crystal  method  remark  result
SrO (100) (Fm$\bar{3}$m)/Gd$_{2}$O$_{3}$ (110) (Ia$\bar{3}$)  r²SCAN+rVV10  -  work of separation 0.759 J/m²; shortest distance across 2.32 Å; interface dipole -0.489 eV
Si$_{3}$Ge (210) (P$\bar{4}$m2) [diamond structure (310)]/TiO$_{2}$ (100) (P4$_{2}$/mnm)  r²SCAN+rVV10  -  work of separation 1.32 J/m²; shortest distance across 1.68 Å; interface dipole -0.580 eV
TbMg (100) (Pm$\bar{3}$m)/CrO$_{2}$ (110) (P4$_{2}$/mnm)  r²SCAN+rVV10  -  work of separation 5.45 J/m²; shortest distance across 2.11 Å; contact potential -3.18 eV
MoS$_{2}$ (0001) (P6$_{3}$/mmc)/MoTe$_{2}$ (0001) (P6$_{3}$/mmc), fit 2  r²SCAN+rVV10  -  work of separation 0.319 J/m²; shortest distance across 3.59 Å; interface dipole 0.119 eV
Cu (111) (Fm$\bar{3}$m)/CdSe (111)A (F$\bar{4}$3m), fit 3  r²SCAN+rVV10  this method failed a lab check: work of separation  work of separation 1.16 J/m²
P63/mmc WS2(0001) on P4/nmm ThOS(001)  r²SCAN+rVV10  -  work of separation 0.302 J/m²; shortest distance across 3.39 Å; interface dipole -0.0162 eV
Ta (100) (Im$\bar{3}$m)/Cu$_{2}$HgSiSe$_{4}$ (010) (Pmn2$_{1}$)  r²SCAN+rVV10  this method failed a lab check: work of separation  work of separation 3.01 J/m²
AlNbO$_{4}$ (110) (C2/m)/PbS (110) (Fm$\bar{3}$m), fit 4  r²SCAN+rVV10  -  work of separation 0.874 J/m²; shortest distance across 2.34 Å; interface dipole 0.895 eV
Pm-3m ScAl3(110) on F-43m ZnSe(110)  r²SCAN+rVV10  this method failed a lab check: work of separation  work of separation 1.53 J/m²
Li$_{2}$CN$_{2}$ (101) (I4/mmm)/Ca$_{2}$Si (100) (Pnma)  r²SCAN+rVV10  -  work of separation 0.750 J/m²; shortest distance across 2.37 Å; interface dipole -0.284 eV
GaAs (110) (F$\bar{4}$3m)/Ge$_{2}$ON$_{2}$ (110) (Cmc2$_{1}$)  r²SCAN+rVV10  -  work of separation 0.830 J/m²; shortest distance across 1.92 Å; interface dipole -0.0508 eV
VN (100) (Fm$\bar{3}$m)/Cu (111) (Fm$\bar{3}$m), fit 3  r²SCAN+rVV10  -  work of separation 1.70 J/m²; shortest distance across 2.13 Å; contact potential -1.12 eV
CuAlS$_{2}$ (101) (I$\bar{4}$2d)/HfO$_{2}$ (011) (Pbca)  r²SCAN+rVV10  -  work of separation 1.96 J/m²; shortest distance across 1.86 Å; interface dipole 2.00 eV
TiSe$_{2}$ (0001) (P$\bar{3}$m1)/Sc$_{2}$Si$_{2}$O$_{7}$ (110) (C2/m)  r²SCAN+rVV10  this method failed a lab check: work of separation  work of separation 0.271 J/m²
BaS (100) (Fm$\bar{3}$m)/ZrO$_{2}$ (100) (Pca2$_{1}$)  r²SCAN+rVV10  -  work of separation 0.857 J/m²; shortest distance across 2.46 Å; interface dipole -1.77 eV
P21/c NdSe2(10-2) on Pnma BaCu2Se2(001)  r²SCAN+rVV10  -  work of separation 1.55 J/m²; shortest distance across 2.33 Å; interface dipole -0.249 eV